aqueous reaction between Si(CH<sub>3</sub>)<sub>3</sub>(OSi(OH)<sub>3</sub>) and H<sub>2</sub>O yielding Si(OH)(CH<sub>3</sub>)<sub>3</sub> plus Si(OH)<sub>4</sub>, 1 M undissociated species in pure water, implicit solvent only by r2SCAN-D4/SMD//B3LYP-D4 (remark: checked against only a few measurements) -> ΔG at 25 °C 4.5 kJ/mol
process H<sub>2</sub>O + GeH(OH)(SiH<sub>3</sub>)<sub>2</sub> → H<sub>2</sub> + Ge(OH)<sub>2</sub>(SiH<sub>3</sub>)<sub>2</sub> in the aqueous phase, 1 M undissociated species in pure water, implicit solvent only by PBE0-D3(BJ)/SMD//B3LYP-D4 (remark: checked against only a few measurements) -> ΔG at 25 °C -8.3 kJ/mol